DFT results

Task: estimate the DD-PBE0 result for F occupying the oxygen site in a-InGaZnO₄ cooled from the melt at 3 K/ps (where the host O had one 1.99 Å bond to Zn and two bonds to In of 2.03 and 2.05 Å) (remark: a learned potential made the glass; not checked against measurements; one site in one model; the ion has left its site, so it's more like an interstitial near a neutral vacancy).
Answer: transition level below conduction band (+1/-1) -0.23 eV

Q: What does r2SCAN give for an O vacancy near an interface of the HfO₂/SiO₂/Si(001) stack (amorphous HfO₂ side of the first SiO₂/HfO₂ boundary, interface 2, depth 2.7 Å, site coordinated to 3 Hf) (remark: one site in one model; a lower structure may be missing; the same calculation in HSE06 missed its lab check)?
A: The transition level above valence band of Si (+2/+1) is 0.37 eV.

Task: estimate the binary-encounter-Bethe (BEB) theory on Hartree-Fock orbitals with an ωB97M-V threshold result for gaseous CH3F (name: fluoromethane) (remark: not checked against measurements).
Answer: total electron-impact ionization cross section at 15 eV 0.201 Å², total electron-impact ionization cross section at 20 eV 0.776 Å², total electron-impact ionization cross section at 30 eV 2.03 Å², total electron-impact ionization cross section at 50 eV 3.33 Å², total electron-impact ionization cross section at 70 eV 3.80 Å² and total electron-impact ionization cross section at 100 eV 3.93 Å²

Task: estimate the r2SCAN ΔSCF on r2SCAN+rVV10 geometries result for an O atom (in ClMoO2; bonded to Mo, and to Ti of the surface; one of 2 alike) of the adsorbed product of the step MoO2Cl2 → MoO2Cl* + Cl* on clean TiN(100) (coverage 0.86 × 10¹⁴ cm⁻²) (remark: not checked against measurements; the product may have lower forms).
Answer: core-level O 1s binding-energy shift (relative to O bonded to Mo in gaseous MoO2Cl2, after adding the adsorbate-free surface's work function) -5.66 eV, initial-state part of the O 1s shift (relative to O bonded to Mo in gaseous MoO2Cl2, after adding the adsorbate-free surface's work function) -2.90 eV and final-state (screening) part of the O 1s shift (relative to O bonded to Mo in gaseous MoO2Cl2, after adding the adsorbate-free surface's work function) -2.76 eV

Q: What does optB88-vdW//r2SCAN+rVV10 give for the reaction N-H* + Ta(NtBu)(NMe2)3 → N-Ta(NHtBu)(NMe2)3* (Ta(NtBu)(NMe2)3 = (tert-butylimido)tris(dimethylamido)tantalum) on amorphous Si₃N₄ surface with 4.3 NH₂ nm⁻² and 4.3 NH nm⁻² (lateral cell area: 1.16 nm²) (remark: not checked against measurements; its edge-sharing tetrahedra may be unusually reactive; one patch of a glass that a learned potential made; the slab has a lower form)?
A: The reaction energy (from the separated reactants to the adsorbed products) is -1.57 eV.

Task: estimate the optB88-vdW//rev-vdW-DF2 result for the reaction CHCHCCH* → CHCCH* + CH* on Si-terminated hexagonal MoSi2(10-11) (remark: not checked against measurements).
Answer: reaction energy (each species adsorbed separately) 0.12 eV

Q: What does B2GP-PLYP-D3(BJ)//ωB97X-D3(BJ) give for gaseous MoCp(OH)2⁻ (triplet, anion of: (cyclopentadienyl)dihydroxomolybdenum)?
A: The electronic energy of the singlet relative to the triplet is 0.05 eV.

Task: estimate the ωB97M-V//r2SCAN+rVV10 with a CCSD(T) cluster correction result for the etch step (*O)2SiF2 + HF(g) → (*O)SiF3 + *OH (HF breaking the Si-O back bond) on α-quartz SiO2(0001) with 9.7 geminal silanols per nm² (1.44 nm² cell) (remark: not checked against measurements).
Answer: adsorption energy before reaction (negative if bound) -0.63 eV and reaction energy (from the separated reactants to the product) -0.08 eV

Q: What does PBEsol give for wurtzite GaN alloyed with Y at 16.7% of the cation sites ((0001) film, 0% epitaxial strain, one Ga₄₀Y₈N₄₈ SQS supercell) (remark: the same calculation in HSE06 missed its lab check)?
A: The calculated band gap (counting any defect levels) is 1.89 eV.

Q: What does PBE0-D3(BJ)//ωB97X-D3(BJ) give for the gas-phase dissociative ionization e⁻ + TaCl3(OtBu) → TaCl2(OtBu)⁺ + Cl + 2 e⁻ (remark: not checked against measurements)?
A: The thermochemical threshold energy at 0 K is 10.93 eV.

Task: estimate the r2SCAN+rVV10//PBE0-D3(BJ) result for the gas-phase reaction CH2F2 → CHF + HF (remark: not checked against measurements).
Answer: reaction enthalpy at 298 K 342.7 kJ/mol

Task: estimate the r2SCAN on HSE06 geometries result for C on O's site in alpha-Al2O3 (R-3c) (charge -1, spin 1/2, about C2 symmetry, nucleus: O with 4 Al at 1.85 to 1.96 Å, 2.73 Å from the atom with the most spin, mean of 2 alike) (remark: in a test radical the isotropic part was over 25% off the all-electron value).
Answer: isotropic ¹⁷O hyperfine coupling a -33.0 MHz and axial ¹⁷O hyperfine coupling b (A∥ = a + 2b) -5.97 MHz

Task: estimate the r2SCAN result for an O–H defect pair (O_S–Hᵢ) in 2H-molybdenum(IV) sulfide (P6₃/mmc) (2H polytype, at the measured lattice, charge +1, C3v symmetry, local vibrational mode: the 3rd highest of 3).
Answer: share of the mode's kinetic energy (on the defect's O) 0.70, share of the mode's kinetic energy (on the defect's H) 0.04, share of the mode's kinetic energy (on a Mo 2.17 Å from the defect's O, the highest in share of 3 such) 0.04, share of the mode's kinetic energy (on a Mo 2.17 Å from the defect's O, the 2nd highest in share of 3 such) 0.04, share of the mode's kinetic energy (on a Mo 2.17 Å from the defect's O, the 3rd highest in share of 3 such) 0.04 and angle of the motion from the c axis (for the defect's O) 0 degrees

Task: estimate the ωB97X-D3(BJ) result for gaseous ZnCl(OSiH3)⁻ (doublet, anion of: chloro(siloxo)zinc).
Answer: zero-point energy 0.800 eV, lowest harmonic wavenumber 44 cm-1 and highest harmonic wavenumber 2168 cm-1

Q: What does PBE0-D3(BJ)/SMD//B3LYP-D4 give for the aq. reaction producing H₂ + SiHCl(SiH₃)₂ from HCl + SiH₂(SiH₃)₂ (1 M undissociated species in pure water, implicit solvent only) (remark: checked against only a few measurements)?
A: The Gibbs energy of reaction at 25 °C is -56.0 kJ/mol.

Task: estimate the DD-r2SCAN result for interstitial C (Cᵢ) in cubic diamond (carbon) (most favourable atomic arrangement for each defect charge).
Answer: relaxation volume (charge -1, Fermi level at the valence band top) 10.9 Å³, relaxation volume (charge -1, Fermi level at the conduction band bottom) 10.0 Å³, slope of the formation energy with tensile biaxial strain in the (001) plane (charge -1, Fermi level at the valence band top, minimum over orientations) -782 meV/%, slope of the formation energy with tensile biaxial strain in the (001) plane (charge -1, Fermi level at the valence band top, maximum over orientations) -146 meV/%, slope of the formation energy with tensile strain under uniaxial stress along [110] (charge -1, Fermi level at the valence band top, minimum over orientations) -387 meV/% and slope of the formation energy with tensile strain under uniaxial stress along [110] (charge -1, Fermi level at the valence band top, maximum over orientations) -72 meV/%

Q: What does transition-state theory on r2SCAN+rVV10 give for Mo(CO)6 adsorbed on a full inhibitor layer of aniline (bound by aniline → C6H6N* + ½ H2; 2.6 per nm²) on bare (110) face of molybdenum (lateral cell area: 1.54 nm²) (remark: not checked against measurements; with estimated vibrations)?
A: The Arrhenius activation energy of molecular desorption (250 °C) is 0.42 eV, the log10 of the prefactor of molecular desorption in s⁻¹ (250 °C) is 16.4, the log10 of the rate constant of molecular desorption in s⁻¹ (150 °C) is 11.4, the log10 of the rate constant of molecular desorption in s⁻¹ (250 °C) is 12.4 and the log10 of the rate constant of molecular desorption in s⁻¹ (350 °C) is 13.0.

Q: What does r2SCAN give for the Σ3 (112)[1-10] symmetric tilt grain boundary in rock-salt TaC?
A: The radius of the largest interstitial hole, to the nearest nucleus is 2.01 Å.

Task: estimate the r2SCAN result for polar orthorhombic (Pca21) HfO₂ with Gd on 12.5% of the cation sites and Nb on 12.5% of the cation sites (σ = 0, Hf₂₄Gd₄Nb₄O₆₄ SQS (one configuration), homogeneous P reversal through Pbcm, O anions traversing the metal planes) (remark: not checked against measurements).
Answer: switching barrier 143.4 meV per formula unit, energy of the reversed state relative to the start, with the dopants left in place 0.9 meV per formula unit and spontaneous polarization (half the charge switched along c) 69.2 μC/cm²

Task: estimate the optB88-vdW//r2SCAN+rVV10 result for the reaction [C2H3O2]* + Hf(NMe2)4 → NMe2* + [C2H3O2]Hf(NMe2)3* (Hf(NMe2)4 = tetrakis(dimethylamido)hafnium) at a full inhibitor layer of acetic acid (bound by AcOH → C2H3O2* + ½ H2; 7.4 per nm²), less one molecule per cell, on bare (110) face of tungsten (lateral cell area: 1.48 nm²) (remark: not checked against measurements; from a constrained structure, not a true saddle).
Answer: transition-state energy (relative to the separated reactants) 4.70 eV and activation barrier (from the adsorbed state) 5.41 eV

Task: estimate the r2SCAN+rVV10 result for the reaction Sb(CH3)3(g) → Sb(CH3)2* + CH3* (dissociative adsorption) at two neighbouring rebonded atoms at a step's foot (bare Si and bare Si) on otherwise H-terminated Si(001)-(2×1) with rebonded SB steps (4.73 nm² slab cell).
Answer: Sb-Si distance at the transition state (a bond that the reaction forms) 2.86 Å, C-Si distance at the transition state (a bond that the reaction forms) 2.56 Å, Sb-C distance at the transition state (a bond that the reaction breaks) 2.52 Å and lower bound on the transition state's imaginary frequency 334 cm-1

Task: estimate the HSE06 on r2SCAN+rVV10 geometries result for polar orthorhombic (Pca21) Hf0.5Zr0.5O2 with Gd on 6.25% of the cation sites, Ce on 3.12% of the cation sites and compensating vacancies on 1.56% of the O sites (stress-free, one quasi-random Zr15Hf14Gd2CeO63 cell, lowest unconstrained path found for polarization reversal in 32 formula units) (remark: not checked against measurements).
Answer: switching barrier 32.6 meV per formula unit

Task: estimate the LAK + Landauer transport result for the hcp Ru (213̄1) twin grain boundary with Ti solute atoms (on Ru sites, solute coverage 3.21 atoms/nm²) (remark: the same calculation in r2SCAN missed its lab check on pure metals' clean boundaries; may not be converged).
Answer: specific resistance added to the clean boundary's 0.115 fΩ m², specific resistance 0.893 fΩ m², mean electron reflection probability 57.5 % and Landauer conductance per area 0.6444 ×10¹⁵ S/m²

Q: What does TASK give for a Si vacancy defect near the (001) Si/Si₄O₅N₂ interface (Δz = 5.0 Å into Si from interface 2, site with coordination 4 (all Si)) (remark: one site in one model; shallow levels aren't counted; the defect moves or rebonds away from this site; a nearby site is lower; a lower state of another sort isn't counted)?
A: The stable charge with the Fermi level at the VBM of Si is 0.00 e and the stable charge with the Fermi level at the CBM of Si is -1 e.